Simulation summary

Y₂Sc₂O (space group P4/mmm), (110) face, Sc₂O-terminated, with 2 Y beneath by r²SCAN => vacuum work function 2.69 eV
CrSn₂ (space group Fddd), (001) face, Sn-terminated, with Sn beneath by r²SCAN => vacuum work function 4.38 eV
WMo (space group Cmmm), (010) face, WMo-terminated, with WMo beneath by r²SCAN => vacuum work function 4.70 eV
Ti₅Ga₄ (space group P6₃/mcm), (101̄0) face, Ti-terminated, with Ti and Ga beneath by r²SCAN => vacuum work function 3.92 eV
Zr3RuO (space group Cmcm), (021) surface, ending in Ru over Zr by r²SCAN => vacuum work function 3.69 eV
Ba13Bi11O36 (space group P-1), (-121) surface, ending in Ba2O (out of Ba12O10) over O by r²SCAN => vacuum work function 4.25 eV
Zr6Zn5Ga (space group Immm), (001) surface, ending in Zr2Zn2 over Zr2ZnGa by r²SCAN => vacuum work function 4.13 eV
Au₂NbVS₄ (space group P6̄m2), (101̄0) face, Nb-terminated, with Au₂S₄ beneath by r²SCAN => vacuum work function 4.55 eV
GeSi₁₅ (space group P1̄), (211̄) face, GeSi₁₅-terminated, with GeSi₁₅ beneath by r²SCAN => vacuum work function 4.85 eV
VAuAl (space group P4/nmm), (101) face, Al-terminated, with V beneath by r²SCAN => vacuum work function 3.99 eV
Nb₃VSn₂C₂ (space group P3m1), (0001) face, V-terminated, with C beneath by r²SCAN => vacuum work function 4.42 eV
Sc₂PdCu (space group P4/mmm), (100) face, terminated by half a layer of Sc, with PdCu beneath by r²SCAN => vacuum work function 3.20 eV
ScHfGe₂ (space group Amm2), (001) face, Hf-terminated, with Ge beneath by r²SCAN => vacuum work function 3.62 eV
Y4Si3 (space group I-43d), (100) surface, ending in half a plane of Y over 2 Si by r²SCAN => vacuum work function 3.73 eV
HfVGe (space group I4/mmm), (101) face, Ge-terminated, with V beneath by r²SCAN => vacuum work function 4.87 eV
YRhGe₂ (space group Immm), (103) face, YGe₂-terminated, with 2 Ge beneath by r²SCAN => vacuum work function 4.02 eV